Calculated properties

Within r²SCAN on HSE06 geometries, the Si-Y pair (Si_Hf–Y_Hf) in monoclinic HfO₂ in P2₁/c (charge 0, spin 1/2, about C1 symmetry, nucleus: Hf with 7 O at 2.05 to 2.23 Å, 2.16 Å from the atom with the most spin) (remark: a lower, rearranged state exists) is found to have a spin density integrated over the atom's Voronoi cell of -0.005 electrons. Within r²SCAN on HSE06 geometries, Si-site Fe in 3C-SiC (3C polytype, charge +2, spin 1, about Td symmetry, nucleus: Si with 4 C at 1.87 to 1.92 Å, 3.11 Å from the atom with the most spin, mean of 12 alike) (remark: may be spin-contaminated) is found to have a spin density integrated over the atom's Voronoi cell of 0.013 electrons. Within r²SCAN on HSE06 geometries, the Au-Fe pair (Au_Si–Feᵢ) in Si (charge 0, spin 3/2, about Cs symmetry, nucleus: Au with 4 Si at 2.33 to 2.47 Å and 1 Fe at 2.56 Å, part of the defect, 2.56 Å from the atom with the most spin) is found to have a spin density integrated over the atom's Voronoi cell of 0.001 electrons. Within PBEsol on HSE06 geometries, the Nb-O pair (Nb_Zr–Oᵢ) in baddeleyite (ZrO₂) (charge 0, spin 1/2, about C1 symmetry, nucleus: Nb with 7 O at 1.92 to 2.39 Å, part of the defect, 3.72 Å from the atom with the most spin) (remark: this charge is never the stable one) is found to have a spin density integrated over the atom's Voronoi cell of 0.000 electrons. Within PBEsol on HSE06 geometries, the H interstitial in InP (charge 0, spin 1/2, about C3v symmetry, nucleus: P with 4 In at 2.55 to 2.58 Å, 2.58 Å from the atom with the most spin, mean of 3 alike) (remark: this charge is never the stable one) is found to have a spin density integrated over the atom's Voronoi cell of 0.066 electrons. The Ca-F pair (Ca_Y–F_O) in cubic Y₂O₃ in Ia3̄ (charge -1, spin 1/2, on the Y site with 6 O at a mean 2.28 Å, about C1 symmetry, nucleus: Y with 6 O at 2.27 to 2.34 Å, 3.83 Å from the atom with the most spin) was studied in PBEsol on HSE06 geometries, where its spin density integrated over the atom's Voronoi cell equals 0.113 electrons. Within r²SCAN on HSE06 geometries, F on O's site next to Sr on La's site in hexagonal La2O3 in P-3m1 (charge +1, spin 1/2, on the O site with 6 La at a mean 2.73 Å, about C1 symmetry, nucleus: La with 7 O at 2.31 to 2.83 Å, 2.83 Å from the atom with the most spin) (remark: a lower, rearranged state exists) is found to have a spin density integrated over the atom's Voronoi cell of -0.003 electrons.